First-principles data

## [Ru(N2H4)(H2O)5]³⁺(aq), octahedral, doublet, ligand bound by 1 amine N; ligand, in any protonation state: hydrazine
B3LYP-D4/C-PCM with no outer waters results
Ru–N_amine bond distance: 2.083 angstrom
shortest bond distance between ruthenium and an aqua ligand: 2.030 angstrom
greatest ruthenium–oxygen bond length to an aqua ligand: 2.132 angstrom